Mo₃Ir(221) slab (Pm3̄n) by DFT-PBEsol -> electron work function 4.43 eV